beta-Ga2O3 (C2/m), Be on Ga's site, charge +1, spin 1, on the Ga site with 4 O at a mean 1.84 Å, about C1 symmetry, nucleus: O with 3 Ga at 1.87 to 1.99 Å, 4.65 Å from the atom with the most spin / HSE06 (remark: a lower, rearranged state exists) / ¹⁷O A-tensor eigenvalue of smallest magnitude -5.53 MHz / ¹⁷O HFC principal value A_ii (second largest in magnitude) -5.59 MHz / largest-magnitude principal value of the ¹⁷O hyperfine tensor -59.6 MHz / core correction A_1c to the ¹⁷O Fermi-contact hyperfine coupling 15.3 MHz
fluorine-passivated Si(100)-2×1 surface with one fluorine atom on each dimer atom, etch step (*Si)2(*SiF)SiF + NF3(g) → (*Si)(*SiF)SiF2 + *Si(NF2) (NF3 breaking the Si-Si back bond), simulation box with 1.18 nm² in-plane area / r2SCAN+rVV10 (remark: not checked against measurements) / reactant adsorption energy (negative if bound) -0.28 eV / reaction energy from separated reactants to product at the most favorable site found -2.42 eV
ZnO (P63mc), cleavage on the (0001) plane, wurtzite structure, cut between atomic planes 1.98 Å apart, with Zn outermost on one side and O on the other / r2SCAN / rigid-body separation energy E_sep at a crack opening of 1.4 Å 3.092 J/m2 / rigid-body separation energy E_sep at a crack opening of 1.9 Å 3.598 J/m2 / rigid-body separation energy E_sep at a crack opening of 2.6 Å 3.938 J/m2 / rigid-body separation energy E_sep at a crack opening of 3.6 Å 4.139 J/m2
SiH(CH3)3 adsorbed on the Ru(0001) surface precovered with 9.8 × 10^14 O atoms/cm², slab area 1.02 × 10⁻¹⁴ cm² per cell / rev-vdW-DF2 / Bader charge on the adsorbate (net) 0.27 e / Δφ on adsorption -1.17 eV / highest harmonic vibrational frequency of the adsorbate 3037 1/cm
the gas-phase protolysis TaBr3Cl2 + HCl → TaBr2Cl3 + HBr / PW6B95-D3(BJ)//ωB97X-D3(BJ) (remark: the same calculation in ωB97M-V missed its lab check on transition metals' reaction enthalpies) / ΔH of reaction at 298 K -0.3 kJ/mol
rhombohedral yttrium oxyfluoride (No. 166), Fe on the Y site / DD-RSH-CAM (remark: the carriers may be the host's own; a charge may not be stable; a further charge may be stable; this method missed its lab check) / maximum stable charge state 3 e / lowest stable charge state -3 e
bare Pt(111) substrate, ordered monolayer of the alcohol C12H26O (R-OH → RO* + ½ H2, R = dodecyl), areal density 5 nm⁻², 1-molecule supercell / optB88-vdW on rev-vdW-DF2 geometries (remark: this kind of calculation missed its lab check; such changes were mostly too negative; noisy by about 0.05 eV) / work function shift ΔΦ on coating -1.26 eV
adsorbate-free Mo(110), band of the skeletal bend at CH bonded to two C and two Mo (one mode per cell) at the reacting site after the step Pt(MeCp)Me3 → Pt(MeCp)Me2* + Me*, computational cell 1.1 nm² in area / rev-vdW-DF2 (remark: not checked against measurements; other bonds also changed, which the equation doesn't show; the product may have lower forms) / IR intensity per cell with the field normal to the surface 0.0 km/mol
lutetium-doped GaN, hexagonal BN-like polymorph with planarity enforced, 33.3% cation-site doping, in-plane lattice fixed to that of wurtzite (0001) at -1% biaxial strain, one Ga32Lu16N48 special quasirandom structure / PBEsol (remark: not checked against measurements) / lattice constant a 3.325 Å / unit-cell parameter c 5.139 Å
amorphous AlF3 (a-AlF3), reaction Al* + pyridine(g) → Al(py)* (py = pyridine) at a top Al atom (originally bonded to 5 F), periodic surface cell, 1.39 nm² in area / RPBE//r2SCAN+rVV10 (remark: not checked against measurements; one site of one small amorphous model) / ΔE_uptake of the ligand -0.41 eV
am-In2O3, O atom (bonded to 3 In; 2.92 Å from the defect) at an O vacancy (charge 0; the missing O was bonded to 4 In; nearest metals In at 1.7 Å, In at 2.0 Å, In at 2.3 Å, In at 2.7 Å and In at 3.4 Å) / r2SCAN (remark: not checked against measurements; a learned potential made the glass; with the core hole its sign may differ) / initial-state chemical shift of the O 1s binding energy from its mean in the defect-free film -0.27 eV / initial-state O 1s core-level shift (CLS) from the same atom's binding energy in the pristine structure 0.17 eV
interstitial O atom in the vicinity of the a-HfO2/a-In2O3 interface, 1.1 Å into the amorphous In2O3 from interface 2, bonded to 2 In + 1 O at charge +2, bonded to 1 Hf + 3 In at charge -2 / HSE06 (remark: one site in one model; a metastable level; the glass itself may hold the carrier; includes a wider rearrangement of the stack; the defect moves or rebonds away from this site; not converged with the cell's size; this method missed its lab check) / ε(-1/-2) − E_VBM, a-In2O3 1.38 eV / E_CBM(a-In2O3) − ε(-1/-2) 0.66 eV / ε(-1/-2) − E_VBM, a-HfO2 1.40 eV / E_CBM(a-HfO2) − ε(-1/-2) 4.16 eV